cubic Cs₆CdCl₈ (Fm3̄m) was studied in r2SCAN+rVV10, where its VB1–VB2 splitting equals 0.00 eV.

Within r2SCAN, tetragonal CaBiO₂At (I4mm) is found to have a VB1–VB2 splitting of 0.78 eV.